HSE06 (partly with r2SCAN force constants) + T-matrix and Boltzmann transport run on β-N4Si3, S substitutional on N (SN), N position 2c on the triad axis, defect charge +1, n_defect = 1 × 10²⁰ cm⁻³, carrier–phonon scattering omitted (remark: the same calculation in r2SCAN missed its lab check on dopants that give free carriers; the defect's scattering is probably a little low; this method makes the pure crystal's conductivity far too high) finished: κL (⊥ c, 300 K) = 92.0 W/(m K), c-axis lattice thermal conductivity κL at 300 K = 185 W/(m K)
rev-vdW-DF2 run on Si-terminated hexagonal MoSi2(10-11) with adsorbed SiBrI (remark: this method missed its lab check; the surface itself rearranges; some starts fell apart, so it may be short-lived) finished: ΔE_form (ref. HBr(g), SiH4(g), HI(g), H2(g)) = -2.78 eV
r2SCAN molecular dynamics run on C in Fd-3m, #227, C primary knock-on atom (PKA), PKA bonded to 4 C, 184-atom supercell, T = 0 K, recoil about 3° off [110] and 37° from the direction to a bonded neighbor, impact parameter 0.1 Å with the C atom 2.5 Å ahead, single trajectory at a PKA energy of 61.6 eV finished: residual C vacancy count = 2, residual misplaced atom count (interstitial, shifted or anti-site) = 4, like-atom replacement count = 1, final PKA displacement = 3.8 Å
HSE06-D3(BJ)//r2SCAN+rVV10 run on Si0.5Ge0.5(100)-(2×1), with one H on each dimer atom, reaction Ge-H* + SiH4 → Ge-SiH3* + H2, 1.22 nm² cell (remark: not checked against measurements; one random arrangement of the alloy) finished: ΔEr for forming the adsorbed products from the non-interacting reactants = -0.43 eV, overall energy change of reaction from isolated reactants to isolated products = -0.39 eV, by-product desorption energy = 0.05 eV
a collision-limit estimate on r2SCAN-D4//PBE0-D3(BJ) run on gas-phase reaction InHF2 → InHF + F (remark: not checked against measurements) finished: log10 of the upper-bound first-order rate constant (s⁻¹) in the high-pressure limit at 200 °C = -33.5, log10 of the upper-bound first-order rate constant (s⁻¹) in the high-pressure limit at 300 °C = -24.7, log10 of the upper-bound first-order rate constant (s⁻¹) in the high-pressure limit at 400 °C = -18.5
r2SCAN+rVV10//rev-vdW-DF2 run on CH2NH2* → CHNH2* + H* on Ru(10-11) (remark: not checked against measurements) finished: reaction energy relative to isolated adsorbed species, without coadsorbate interactions = -0.39 eV
transition-state theory on HSE06-D3(BJ)//r2SCAN+rVV10 with a ωB97M-V cluster correction run on (101) face of α-cristobalite (SiO2) bearing 4.9 single silanols (≡Si–OH) per square nanometre, reaction O-H* + SiMeCl3 → O-SiMeCl2* + HCl (first ligand exchange), cell area 1.63 nm² (remark: r2SCAN+rVV10 missed its lab check on barriers) finished: log10 of the first-order rate constant in s⁻¹ for barrier crossing from the adsorbed state at 300 °C = 3.9, log10 of the first-order rate constant in s⁻¹ for barrier crossing from the adsorbed state at 400 °C = 5.0
r2SCAN+rVV10 with PBEsol's Born charges and ε∞ run on perovskite-type KTaO3, (001) film at +1% biaxial strain, space group Amm2, pseudocubic axes a ≤ b, single domain at 0 K and fixed strain (remark: this method missed its lab check; the cell is polar, so this may be a frozen ferroelectric's response; the soft mode is very sensitive to the pseudopotentials) finished: ⟨εs⟩ = 110, out-of-plane static κ = 87.5, εs along a = 121, static κ along the b axis = 122, static dielectric tensor component εcc = 87.5
transition-state theory on optB88-vdW//r2SCAN+rVV10 run on W (110), bare, reaction C2H3O2* + H2O → AcOH + OH* at a full inhibitor layer of acetic acid (bound by AcOH → C2H3O2* + ½ H2; 7.4 per nm²), in-plane cell area 1.48 nm², pressure of the gas 10 Pa (remark: r2SCAN+rVV10 missed its lab check on layers' densities and losses; a higher saddle may lie on the way; an unconfirmed saddle; an upper limit; the loss may only thin the layer) finished: log10(r_net / s⁻¹) per site at 150 °C, competing reactions neglected = -26.2, log10(r_net / s⁻¹) per site at 250 °C, competing reactions neglected = -21.1, log10(r_net / s⁻¹) per site at 350 °C, competing reactions neglected = -17.7, log10(r_net / s⁻¹) per site at 450 °C, competing reactions neglected = -15.2
r2SCAN+rVV10 run on clean (11-20) surface of AlN, reaction In (adatom) + Al (top layer) → In (top layer) + Al (adatom) (an adatom's exchange into the top layer), 1.07 nm² supercell (remark: not checked against measurements) finished: energy of the products relative to the reactants = 3.27 eV, reaction energy to the product, at the best site found = 2.83 eV
rev-vdW-DF2//r2SCAN+rVV10 run on Al(110) slab, initially bare, with Cl surface coverage of 17.8 atoms per square nanometre, reaction HCl(g) → Cl(surface) + 1/2 H2(g), 0.90 nm² supercell (remark: r2SCAN+rVV10 missed its lab check; a rebuilt layer, which a real surface needn't reach) finished: coverage-averaged reaction energy, 0 → this coverage = -1.34 eV
transition-state theory with Eckart tunneling on ωB97M-V//ωB97X-D3(BJ) run on exchange reaction Rh(CH2CHCH2)3(g) + AlI3(g) → Rh(CH2CHCH2)2I(g) + Al(CH2CHCH2)I2(g) (remark: not checked against measurements; overstated, as the saddle lies below the reactants) finished: log10 of the per-collision reaction probability at 100 °C in the high-pressure limit = -3.7, log10 of the per-collision reaction probability at 200 °C in the high-pressure limit = -2.7, log10 of the per-collision reaction probability at 300 °C in the high-pressure limit = -3.0, log10 of the per-collision reaction probability at 400 °C in the high-pressure limit = -3.6
TASK run on near-interface O vacancy with incorporated H in the Al2O3/Si(001) stack, 0.2 Å into the amorphous Al2O3 from interface 1, the upper (001) face of Si against Al2O3 (remark: one site in one model; its depth differs with its charge; the same calculation in HSE06 missed its lab check) finished: (+1/-1) charge transition level above the Si VBM = 0.66 eV
ωB97M-V//PBE0-D3(BJ) run on gas-phase reaction YMe3 + H2O → YMe2(OH) + CH4 (remark: not checked against measurements; the reactants first form a complex; the barrier from the reactants' complex may be much higher) finished: HTS − ΣH(separated reactants) at 298 K, one step = -95.8 kJ mol⁻¹, one-step Gibbs activation energy at 298 K and 1 bar with respect to the free reactants = -54 kJ mol⁻¹, one-step Gibbs activation energy at 500 K and 1 bar with respect to the free reactants = -25 kJ mol⁻¹, one-step Gibbs activation energy at 700 K and 1 bar with respect to the free reactants = 3 kJ mol⁻¹
HSE06//r2SCAN+rVV10 run on hydroxylated anatase TiO2(001), with 4.7 terminal OH per nm², after adsorbing 1.6 HF per nm², removal of one surface atom as H2O(g), 1.28 nm² cell (remark: not checked against measurements; a rebuilt layer, which a real surface needn't reach; an upper bound) finished: E_rem, lowest value among the sites found, any ligands sourced from the surface = 0.85 eV
r2SCAN+rVV10 run on AlN(10-10) with coadsorbed OH (one on each surface Al) and H (one on each surface N), etch step *Al + *OH + HCl(g) → *Al-Cl + H2O(g) (HCl turning OH into H2O), cell area 0.93 nm² (remark: not checked against measurements; the surface is metastable, as it has a lower form) finished: relative energy of the separated products (separated reactants = 0) = -0.17 eV, ΔE (separated reactants → adsorbed products) = -0.73 eV, desorption energy of the gas-phase product = 0.56 eV
transition-state theory on r2SCAN+rVV10 (no better than guessing on published processes) run on bare Mo(110) vs. amorphous Si3N4, NH2 and NH densities 4.3 and 4.3 nm⁻², initial uptake of MoOF4 after the inhibitor (dimethylamino)trimethylsilane (100 Pa; a layer with a one-molecule gap in each cell wherever it stays), p_precursor = 10 Pa (remark: this method missed its lab check on sticking probabilities; first steps on ideal surfaces, not a film's selectivity; one patch of a glass that a learned potential made; the slab has a lower form; this approach missed its lab check on selectivity; uptake on Mo(110) may be too high) finished: log10 of the Mo(110)/Si3N4 uptake rate ratio at 250 °C = 0.0, log10 of the Mo(110)/Si3N4 uptake rate ratio at 400 °C = 0.0, log10 of the Mo(110)/Si3N4 uptake rate ratio at 550 °C = 0.1
PBEsol + Boltzmann transport with a constant mean free path run on Ba in Im-3m, r2SCAN structure (remark: not checked against measurements; the structure isn't fully relaxed) finished: orbital contribution to the transverse MR ratio (3-axis avg., B·λ = 100 T·nm) = 0.70 %, orbital contribution to the transverse MR ratio (3-axis avg., B·λ = 1000 T·nm) = 38 %, orbital Δρ/ρ (B ∥ I, three-axis average, Bℓ = 100 T nm) = 0.52 %, orbital Δρ/ρ (B ∥ I, three-axis average, Bℓ = 1000 T nm) = 19 %
ωB97M-V/SMD//B3LYP-D4 run on third TS of OH⁻-induced Si–N bond scission in aqueous Si(NH2)3-NHSi(NH2)3 (a molecular model of silicon nitride), 3 further explicit waters, etchant at 1 mol/L, associative path; at this point: H transfer finished: bond order (Wiberg) of the Si–N linkage to the departing fragment = 0.53, intrinsic atomic orbital partial charge on the central silicon atom = 1.71 e, charge of the departing N atom in the intrinsic atomic orbital basis = -1.05 e
PBEsol + a Boltzmann size-effect model run on B11 CuTi, orientation-averaged, single crystal, diffuse surface scattering (p = 0) (remark: not checked against measurements; its bulk resistivity comes from a calculation that missed its lab check) finished: film resistivity ρ at t = 5 nm, T = 295 K = 27.0 micro-ohm cm, film resistivity ρ at t = 10 nm, T = 295 K = 21.7 micro-ohm cm, film resistivity ρ at t = 20 nm, T = 295 K = 19.0 micro-ohm cm, film resistivity ρ at t = 50 nm, T = 295 K = 17.5 micro-ohm cm
ωB97M-V//ωB97X-D3(BJ) run on gaseous MnBr⁻, anion of: manganese monobromide finished: spin degeneracy of the electronic ground state = 6
PBEsol ΔSCF on r2SCAN+rVV10 geometries run on (0001)-oriented α-Al2O3 with its surface hydroxylated to 15.3 bridging OH per nm², C atom (in a molecule with no bond to the surface; bonded to O and 2 C; one of 2 alike) of intact adsorbed acetylacetone (enol), θ = 0.73 nm⁻² (remark: less sure, as electrons probably drifted into a level that the hole pulls down) finished: C 1s BE (vs. E_vac of the adsorbate-free surface, one-point calibration to experiment) = 291.83 eV
ωB97M-V//ωB97X-D3(BJ) run on intermediate of the gas-phase ligand exchange Rh(Me-amd)(CO)2 + BH3 → RhH(CO)2 + BH2N(C(CH3)(NCH3))(CH3), singlet, with both the old and the new bonds; Me-amd: N,N'-dimethylacetamidinate (remark: not checked against measurements) finished: enthalpy relative to the separated reactants at 298 K = -221.7 kJ mol⁻¹
r2SCAN run on titanium substituting for silicon at the (211) twin boundary in C11b WSi2, solute coverage of one atom per 0.85 nm² (remark: not checked against measurements) finished: change in Griffith work of interfacial separation per solute atom (Rice-Wang, negative if embrittling), solute at the energetically preferred site on either fracture surface = 1.06 eV, change in ideal work of separation per area, solute in its most stable free-surface site on either side = 0.20 J m⁻², surface segregation energy from a substitutional site in bulk WSi2, solute at its most stable site on either fracture surface (negative if bound) = -1.40 eV
r2SCAN+rVV10//rev-vdW-DF2 run on cleavage of one H atom from adsorbed CNH to form CN* and H* on the Sc/Si termination of ScSi(010) (axes chosen so that c < a < b) (remark: not checked against measurements; the program warned about an electronic state) finished: reaction energy relative to isolated adsorbed species, without coadsorbate interactions = -0.64 eV
r2SCAN-D4//rev-vdW-DF2 run on sublimation 1/2 Al2(C7H17N2O)2(Me)4(s) → AlC9H23N2O(g) (C7H17N2O has SMILES CN(C)CC([O-])CN(C)C), molecular crystal, space group P-1, 1 formula unit per primitive cell, hypothetical packing copied from the In analogue, an ordered model of a disordered crystal (remark: the same calculation in rev-vdW-DF2 missed its lab check on differences between like compounds) finished: static sublimation energy without vibrational contributions = 130.5 kJ mol⁻¹, approximate solid-to-gas enthalpy change at 298 K (static energy change − 2RT) = 125.6 kJ mol⁻¹
r2SCAN+rVV10//rev-vdW-DF2 run on Ni(CH3N(CH2)CH2CH(CH3)O) adsorbed on Ni-terminated δ-Ni2Si(100) (axes b < a < c) (remark: the same calculation in rev-vdW-DF2 missed its lab check) finished: formation energy E_f with respect to solid nickel and gaseous CH4, NH3, H2O and H2 = 4.03 eV
harmonic transition-state theory on RPBE//rev-vdW-DF2 run on reaction Mo((CH3)3CN)2(N(CH3)2)2* → Mo(CH3C(CH2)(CH3)N)((CH3)3CN)(N(CH3)2)2* + H* on Mo(110) precovered with 3.4 C2H5 per nm², supercell area of 1.75 nm² (remark: the layer rearranges into a higher form than its reference, and a lower one may exist; may be too fast, as any rise to the separated fragments isn't counted) finished: log10 of the reactive sticking probability at 300 °C, assuming no blocking by the layer = -46.3
HSE06 ΔSCF on r2SCAN+rVV10 geometries run on hydroxylated monoclinic HfO2(-111), with 2.3 terminal OH and 2.3 bridging OH per nm², O atom (bonded to C, and to Hf of the surface) of intact adsorbed benzaldehyde, coverage 0.76 per nm² (remark: its lab check passed, but had no case like this) finished: O 1s BE (vs. E_vac of the adsorbate-free surface, one-point calibration to experiment) = 537.98 eV, O 1s core-level shift with respect to the substrate line = 2.78 eV
r2SCAN+rVV10//rev-vdW-DF2 run on HCl(ads) → Cl(ads) + H(ads) on Ir(111) at 5.8 nm⁻² O precoverage, supercell area of 1.03 nm² (remark: the same calculation in rev-vdW-DF2 missed its lab check on clean surfaces' barriers; any barrier to entering the layer is left out) finished: transition-state level on the energy profile, with the gas-phase reactant as zero = -0.44 eV
HSE06 run on interstitial H in a non-crystalline In-Ga-Zn mixed oxide (In:Ga:Zn = 1:1:2 by moles of metal), EF at CBM, ½H2 as reference state, 162-atom structure no. 5 (remark: a learned potential made the glass; not checked against measurements) finished: lowest defect formation energy over all sites, charge state +1 = -1.01 eV, defect formation energy at the lowest-energy site (q = -1, only the hydride counted for q = -1) = 0.80 eV
PBE0-D3(BJ)/SMD//B3LYP-D4 run on aqueous cleavage of the Hf-O bond of Hf(OH)3-OTi(OH)3 (a cluster model of doped or mixed HfO2) by HF2⁻, 3 addl. explicit H2O, 1 M etchant, alt. path (not lowest found), ligand association at the metal first (remark: this method missed its lab check; the vibrations don't confirm a saddle; the metal has fewer neighbors than in many solids, so may react far more easily than its film; the metal may hold too few waters; ωB97M-V's barriers on metals are below measured ones; forms with a further bridge, which can be much lower, were left out) finished: maximum Gibbs energy rise from the reactants or any minimum to a later transition state at 25 °C = 73.8 kJ mol⁻¹